First-principles data

- VTa₂C₃ (#71), (001)-plane biaxial strain: -2.4%: r2SCAN+rVV10 electronic density of states near the Fermi level (within about 0.2 eV) 0.400 states/eV per atom
- Ti₄ZrN₅ (#12): DFT (PBEsol) electronic density of states near the Fermi level (within about 0.2 eV) 0.404 states/eV per atom